Simulation summary

| formula | symmetry | system | theory | remark | result |
|---|---|---|---|---|---|
| β-Si3N4(0001) surface terminated with 6.0 NH2 and 6.0 NH per nm² | - | band of the Si-N stretch of NH2 bonded to Si (the higher in wavenumber of 2 such; 2 modes per cell) at the reacting site after the step N-H* + Hf(NMe2)4 → N-Hf(NMe2)3* + HNMe2, supercell cross-section 1.5 nm² | rev-vdW-DF2 | such values missed their lab check in r2SCAN+rVV10; the product may have lower forms | harmonic wavenumber (intensity-weighted mean) 838 cm-1 |
| α-cristobalite SiO2(101) surface with 4.9 single silanol groups per nm² | - | band of the Si-O stretch of O bonded to Al and Si (mixed with the Al-O stretch of O bonded to Al and Si; one mode per cell) at the reacting site after the step O-SiMe3* + AlCl3 → O-AlCl2* + SiMe3Cl (earlier: SiMe3(NMe2) binds at O-H and loses NMe2 as HNMe2), supercell cross-section 1.6 nm² | rev-vdW-DF2 | such values missed their lab check in r2SCAN+rVV10; the product may have lower forms | harmonic wavenumber 1092 cm-1 |
| bare Ru(0001) surface | - | band of the umbrella of CH3 bonded to N (mixed with the antisymmetric deformation of CH3 bonded to N; 2 modes per cell) at the reacting site before the step NMe2* → NMe* + CH3* (earlier: NMe2 is adsorbed alone), supercell cross-section 1.0 nm² | r2SCAN+rVV10 | such values missed their lab check in r2SCAN+rVV10 | harmonic wavenumber (intensity-weighted mean) 1448 cm-1; harmonic wavenumber with D in place of H 1063 cm-1 |
| hydroxylated (001)-oriented monoclinic HfO2 surface with 7.6 × 10¹⁴ bridging OH/cm² | - | band of the bend of OH bonded to three Hf (the higher in wavenumber of 2 such; one mode per cell) at the reacting site before the step O-H* + O-HfCl3* → (O)2HfCl2* + HCl (earlier: HfCl4 binds at O-H and loses Cl as HCl; one surface proton had also moved), supercell cross-section 1.1 nm² | GGA-PBEsol | such values missed their lab check in r2SCAN+rVV10 | harmonic wavenumber 807 cm-1 |
| H–Si(100)(2×1) with one Si–H bond per dimer atom | - | band of the rock of CH2 bonded to two C (mixed with the rock of CH3 bonded to C; one mode per cell) at the reacting site after the step Si-H* + Ru(EtCp)(dmpd) → Si-Ru(EtCp)* + Hdmpd (dmpd = 2,4-dimethylpentadienyl), supercell cross-section 1.2 nm² | r2SCAN+rVV10 | the product may have lower forms | harmonic wavenumber 784 cm-1; harmonic wavenumber with D in place of H 595 cm-1 |
| zincblende indium phosphide | F-43m | P–Sn defect pair (P_In–Sn_In), charge +1, Cs symmetry, local vibrational mode: the 3rd highest of 11, mostly of atoms other than the defect's P, in a phonon gap | r²SCAN | its lab check passed, but had no case like this | harmonic wavenumber 284 cm-1; harmonic wavenumber (64-site cell, one k-point) 284 cm-1 |